Simulation summary

| Crystal | System | Functional | Remark | Shortest bond from adsorbate Hf to surface Ti [Å] |
|---|---|---|---|---|
| HfCl4 adsorbate on the clean (0001) surface of titanium | coverage 0.84 per nm², intact | vdW-DF2 | may include a change of the slab's magnetic state; at best metastable, as a reacted form is lower in r2SCAN+rVV10 | 2.66 |